{"compound": "gaseous Si(NMe2)3(OiPr)", "system": "name: tris(dimethylamino)(isopropoxy)silane", "method": "G0W0@ωB97X-D3(BJ)//ωB97X-D3(BJ)", "remark": "not checked against measurements", "binding energy of occupied level 24 (counted from the highest, with levels of like energy grouped) [eV]": 30.6}